TiCuAl₄ (space group P3m1, no. 156)
functional: MS-B86bl
volume: 15.8 Å³/atom

MgHfO₃ (space group R3̄, no. 148)
functional: MS0
volume: 11.3 Å³/atom

LiTaRuSi (space group F4̄3m, no. 216)
functional: PBEsol
remark: without LO-TO splitting
highest zone-center phonon: 472 cm-1

Ba2PbF6 (space group Immm), +1.6% biaxial strain in the (010) plane
functional: HSE06
calculated smallest direct gap: 6.704 eV
energy relative to the unstrained cell: 3.068 meV/atom
mean in-plane stress, positive in tension: 1.595 GPa

SrNb₂O₆ (space group C2/m, no. 12)
functional: mBJ
electron effective mass: 1.26 m_e

BaZnAl3 (space group I4mm)
functional: MACE-MPA-0 (machine-learned potential)
volume: 23.0 Å³/atom

Li₃Ag₂HgAt₆ (space group P31m, no. 157)
functional: PET-MAD-S 1.6 (machine-learned potential)
volume: 39.0 Å³/atom

La₃Ga₂ (space group I4/mmm, no. 139)
functional: r²SCAN+SOC
volume: 28.4 Å³/atom

YCuMo₂O₈ (space group P1̄, no. 2)
functional: PBEsol
remark: without LO-TO splitting
highest zone-center phonon: 870 cm-1

L12 CrNi₃ (space group Pm3̄m, no. 221), +1% uniaxial strain along [001]
functional: r2SCAN
volume: 11.0 Å³/atom

VSe₂ (space group R3m, no. 160), at 2 GPa
functional: r²SCAN+D3(BJ)
remark: without LO-TO splitting
highest zone-center phonon: 361 cm-1

Sr₂NiCuSb₂ (space group P6̄m2, no. 187), +2.4% biaxial strain in the (0001) plane
functional: HISS+SOC
volume: 26.6 Å³/atom

Ba₃FeBi₂O₉ (space group P3̄m1, no. 164), at 1.5 GPa
functional: PET-OMat-S (machine-learned potential)
lowest optical phonon at the zone centre (negative if imaginary): 56.17 cm⁻¹

Cs₂GeCl₅Br (space group I4mm, no. 107)
functional: PET-OMat-S (machine-learned potential)
elastic constant C44: 5.32 GPa
Poisson's ratio (Hill average): 0.269
longitudinal speed of sound in a polycrystal: 2.119 km/s
transverse speed of sound in a polycrystal: 1.191 km/s
elastic Debye temperature: 121.8 K

K₅AuBr₄ (space group C2/m, no. 12)
functional: PBEsol
remark: without LO-TO splitting
highest zone-center phonon: 132 cm-1

Ti₂IrNi₃ (space group R3̄m, no. 166)
functional: AM05
formation energy: -0.45 eV/atom

Al₂Cu₃Ge (space group R3̄m, no. 166)
functional: SG4
density of states within about 0.2 eV of the Fermi level: 0.368 states/eV per atom

Au₂CdSiS₄ (space group Pmn2₁, no. 31)
functional: vdW-DF-cx
remark: doubtful: it includes the strain energy of another functional's geometry
formation energy: -0.37 eV/atom

YPd (space group Cmcm, no. 63), +2.4% uniaxial strain along [010]
functional: vdW-DF
lowest optical phonon at the zone centre (negative if imaginary): 84.94 cm⁻¹

AlBN₂ (space group R3m, no. 160), at 1.5 GPa
functional: HSE06+BSE
refractive index at 589 nm with excitons: 2.264

Y2Sb (space group P4/nmm)
functional: PBEsol
lowest optical phonon at the zone centre (negative if imaginary): 76.99 cm⁻¹
resistivity from phonons at 300 K (in the basal plane): 32.59 μΩ cm
resistivity from phonons at 300 K (along c): 152.8 μΩ cm
electron-phonon coupling constant λ: 0.309
electrons' mean free path at 300 K: 4.744 nm

Zn₄S₃Se (space group P4̄m2, no. 115), at 4 GPa
functional: PBEsol
remark: without LO-TO splitting
highest zone-center phonon: 345 cm-1

TaFeCoSi (space group F4̄3m, no. 216)
functional: r2SCAN
density: 10.87 g/cm³
mean distance to the nearest neighbour: 2.523 Å
mean distance from Ta to its 8 nearest neighbours: 2.524 Å

Sr2CuO3 (space group Immm), -1.2% biaxial strain in the (001) plane
functional: HSE12
density of states within about 0.2 eV of the Fermi level: 0.080 states/eV per atom
energy relative to the unstrained cell: 2.469 meV/atom
mean in-plane stress, positive in tension: -2.347 GPa

K₂HgBr₄ (space group C2/m, no. 12)
functional: r²SCAN+D3(BJ)-ATM
calculated band gap: 2.26 eV

ZrRuNiSi₂ (space group I4̄m2, no. 119)
functional: r2SCAN
density of states within about 0.2 eV of the Fermi level: 0.439 states/eV per atom
Drude plasma energy (mean over directions): 4.616 eV
Drude plasma energy (in the basal plane): 3.975 eV
Drude plasma energy (along c): 5.686 eV
resistivity times mean free path, ρλ (mean over directions): 12.76 10⁻¹⁶ Ω m²
resistivity times mean free path, ρλ (in the basal plane): 16.09 10⁻¹⁶ Ω m²

In₄AlP₄As (space group Imm2, no. 44)
functional: HSE06
calculated band gap: 1.53 eV

InCu (space group P6₃/mmc, no. 194)
functional: r²SCAN-L
volume: 19.2 Å³/atom

RbCl₂F (space group P4/mmm, no. 123), +1% uniaxial strain along [100]
functional: LDA
lowest optical phonon at the zone centre (negative if imaginary): 47.14 cm⁻¹

HfSn2S6 (space group R-3), at 0.5 GPa
functional: LDA
calculated band gap: 0.38 eV

LuNi₄Sn (space group Cmmm, no. 65)
functional: PET-OMat-S (machine-learned potential)
remark: without LO-TO splitting
highest zone-center phonon: 324 cm-1

La₄Lu₂O₉ (space group P3m1, no. 156)
functional: PBEsol
long-wavelength refractive index (mean over directions): 2.198
birefringence (extraordinary less ordinary index): -0.027